At the PBEsol on rescaled r2SCAN geometries level, a free-standing (110) nanofilm (thickness 1.91 nm) of cubic IrAl (Pm-3m, #221) (9 monolayers, 300 K, transport along [1-10]) (remark: not checked against measurements) shows a ballistic conductance per width of 6.84 G₀/nm, a ballistic conductance per cross-sectional area of 0.279 ×10¹⁵ S/m², a ratio to the bulk's ballistic conductance per area of 0.868 and a ratio to the bulk's conductivity (at the same constant relaxation time) of 0.765.
At the DLPNO-CCSD(T)/CBS//B3LYP-D4 plus ωB97M-V/SMD solvation level, Si-Cl cleavage by HF(aq) in SiCl<sub>3</sub>-Cl (3 additional explicit water molecules, 1 M etchant, associative mechanism) (remark: this method missed its lab check) shows a Gibbs energy barrier at 25 °C (largest rise from the reactants or any minimum reached first) of 68.9 kJ/mol and a log10 of the Eyring rate per bond in s⁻¹ (25 °C, 1 mol/L of etchant) of 0.7.
According to r2SCAN+rVV10//rev-vdW-DF2, loss of a C atom from CH<sub>2</sub>C* to the Al/Co-terminated CoAl(110) surface, leaving CH<sub>2</sub>* + C* (remark: the same calculation in rev-vdW-DF2 missed its lab check; the slab's lower magnetic state isn't used) has an activation barrier from the adsorbed reactant of 2.08 eV.
At the harmonic transition-state theory on optB88-vdW//rev-vdW-DF2 level, the decomposition of surface-bound CHCHCHCH to surface-bound CHCHCHC and hydrogen adatom on Ru(0001) (remark: the same calculation in rev-vdW-DF2 missed its lab check on barriers) shows a log10 of the forward rate constant in s⁻¹ (200 °C) of 11.3, a log10 of the forward rate constant in s⁻¹ (300 °C) of 11.7, a log10 of the forward rate constant in s⁻¹ (400 °C) of 11.9 and a log10 of the backward rate constant in s⁻¹ (300 °C, per site at unit coverages) of 8.0.